Calculations on Sb<sub>Ta</sub> in C<sub>4</sub>MoSi<sub>2</sub>Ta (P3m1, No. 156) (sublattice concentration 1/4) with r²SCAN yield a density of states within about 0.4 eV of the Fermi level of 0.328 states/eV per atom. With r²SCAN, we obtain for Ni<sub>Pd</sub> in Au<sub>2</sub>PdZn<sub>5</sub> (C2/m, No. 12) (sublattice concentration 1/4) a density of states within about 0.4 eV of the Fermi level of 0.231 states/eV per atom. Calculations on Ti2VCN2 (I4/mmm) with OFR2 yield a density of states within about 0.4 eV of the Fermi level of 0.426 states/eV per atom. Calculations on Ge<sub>Pd</sub><sup>×</sup> (10-fold site) in Ca<sub>2</sub>Ge<sub>3</sub>Pd<sub>6</sub> (P31m, No. 157) (33-atom simulation cell) with HSE03 yield a density of states within about 0.4 eV of the Fermi level of 0.405 states/eV per atom.